{"formula": "InMo2O7F", "sg": "P2/c", "xc": "r2SCAN shifted to the HSE06 gap", "refractive index for 589 nm light polarised at an angle of 9° to the a-axis": 2.14, "refractive index along the b axis at 589 nm": 2.15, "n(589 nm) nearly ⊥ ab": 2.18}
{"formula": "K2NaCu2Cl6", "sg": "C2/m", "xc": "r2SCAN+rVV10", "minimum Cu–Cl interatomic distance [angstrom]": 2.17, "minimum Na–Cl interatomic distance [angstrom]": 2.73, "minimum K–Cl interatomic distance [angstrom]": 3.11}